compound, symmetry, method, remark, highest zone-center phonon [cm⁻¹]
Zr3CuAu5Al3, Imm2, DFT-PBEsol, without LO-TO splitting, 265